First-principles data

| formula | symmetry | theory | calculated minimum direct band gap [eV] |
|---|---|---|---|
| tetragonal RbTe₂O₄Cl | P4/mmm, no. 123 | HSE06 | 2.51 |